Ge2 Ru2 Sr1 (space group I4/mmm) by PBEsol => DOS within ~0.4 eV of E$_F$ 0.514 states/eV per atom
(100) ThCr2Si2-type TbFe2Ge2 surface (space group I4/mmm, tetragonal), 5.9 Å thick film by PBEsol => net spin moment 1.88 μB/atom
HfSnSe4 (space group P21/m), sheet, 1 layer by HSE06+D3 => ⟨d$_{NN}$⟩ 2.657 Å, out-of-plane distance between the outermost atoms 3.284 Å, unit cell dimension a 3.771 Å, unit-cell parameter b 13.15 Å
ε-indium sulfide(10$\bar{1}$0), film thickness 3.8 Å by HSE06 => theoretical bandgap 2.96 eV; vs lab value: bulk In2S3 (β, I41/amd): band gap = 2.0 eV (direct)
Ag2 Ge1 Hg1 S3 Te1(010) (space group Cm), film thickness 12.0 Å by r2SCAN => electron affinity (EA) 4.78 eV
Y3TaO7 (space group C2221) by RS-DDH => theoretical bandgap 5.57 eV
B1 Rh6 Sc2(111) (space group Fm$\bar{3}$m), film thickness 9.1 Å by HSEsol => theoretical bandgap 0.00 eV
Mo1 Ta7 (space group P$\bar{1}$) by PBEsol => unit cell dimension a 3.254 Å, unit-cell parameter b 4.616 Å, lattice parameter c 9.648 Å
Mn3Ga2Al (space group Cmmm) by GAM => theoretical bandgap 0.00 eV
Al1 Co2 Ni1 Pt2(110) (space group P4mm), film thickness 7.6 Å by HSE03 => theoretical bandgap 0.00 eV
In1 Pd2 Ti2, (100) slab, ~11 Å thick, indexed on the ordered crystal's axes, outermost Pd replaced by Cu by r2SCAN (remark: doubtful: the cells may be in different spin or electronic states, so their differences needn't come from the stated change) => vacuum work function 3.72 eV
dititanium nitride (Ti$_2$N) (space group P$\bar{3}$1m), (10$\bar{1}$1) surface, film thickness 12.9 Å by HISS (remark: doubtful: it includes the strain energy of another functional's geometry) => specific surface energy 2.35 J/m^2
La2 O6 Sn1 Sr1 (space group P2$_1$/c), point defect Al$_{Sn}$, site fraction 1/4 by r²SCAN+rVV10 (remark: doubtful: it includes the strain energy of another functional's geometry) => substitution energy -1.22 eV
wolframite-type indium vanadate (space group P2/c), point defect Sc$_{V}$, site fraction 1/4 by LDA => total magnetic moment per cell 0.000 μB, maximum site-projected spin moment 0.000 μB
Cd1 S1 Te4 Zn4 (space group Cm) by r2SCAN => V/N 27.9 Å³/atom
S4 Sc2 Sn1 (space group P4/mmm), point defect N$_{S}$ (next to 4 Sc and 2 Sn), doped with 25% nitrogen by r²SCAN+rVV10 => DOS within ~0.4 eV of E$_F$ 0.112 states/eV per atom
Al3 Zn1(110) (space group P4/mmm), film thickness 6.0 Å by r2SCAN => specific surface energy 1.08 J/m^2
Al2 N2 Nb1 Ti3 (space group P3m1), point defect Mn$_{Ti}$ (site 1 of 3), site fraction 1/12 by HSE06 => DOS within ~0.4 eV of E$_F$ 0.312 states/eV per atom, spin polarization near the Fermi level -3.76 %, maximum site-projected spin moment 3.865 μB
B4P3Sb (space group I-42m) by HLE16 => reciprocal of the direction-averaged inverse hole effective mass 0.290 m_e
In1 Ti1 (space group Pmma) by r2SCAN => V/N 19.1 Å³/atom
Ag1 F4 Pd1(001) (space group P2$_1$/c), film thickness 11.2 Å by HLE17 => electron affinity (EA) 8.75 eV
Nb1 V5(10$\bar{1}$0) (space group P$\bar{3}$m1), film thickness 7.4 Å by r2SCAN => ⟨d$_{NN}$⟩ 2.424 Å, film thickness t from the outermost nuclear positions 5.847 Å, min. internuclear distance 2.306 Å
Sr2IrO3, (100) film, about 7 Å thick (on the ordered crystal's own axes) by optB88-vdW => DOS within ~0.2 eV of E$_F$ 0.333 states/eV per atom
Mg2Cd3Se5 (space group I-4m2), Bi substituting for Se (site 1 of 3), 1 in 25 by mBEEF => total magnetic moment per cell 1 μB, maximum site-projected spin moment 0.266 μB